Computed values

Compound  Case  Functional  Remark  Preferred charge state for a Fermi level at the valence band top of amorphous ZrO2 [e]  Equilibrium defect charge in the n-type limit, E_F = E_C of amorphous ZrO2 [e]
oxygen-vacancy–fluorine complex near the interface of an amorphous ZrO2 film on amorphous Al2O3  0.9 Å into the amorphous Al2O3 from interface 1  TASK  one site in one model; shallow levels aren't counted  1  0.00